Simulation summary

| Formula | System | Theory | Mean-square total spin ⟨S²⟩ at a distance of 2 Å |
|---|---|---|---|
| isolated neutral Cl–Zr atom pair | most stable electronic state found within the spin-unrestricted approach | scalar-relativistic r2SCAN | 3.76 |